Crystal; Space group; Theory; Remark; Formation energy per atom [eV/atom]
Sc4CS3; Cmmm; revTPSS; doubtful: it includes the strain energy of another functional's geometry; -1.8